Calculated properties

According to r2SCAN with semicore states, an O atom (bonded to 2 In and 1 Ga at 1.82 to 2.13 Å) in amorphous InGaZnO4 of low density (4.75 g/cm³) (defect-free, quenched sample 2) (remark: such values missed their lab check; a learned potential made the glass) has a ¹⁷O NMR quadrupolar coupling parameter C_Q of 4.56 MHz.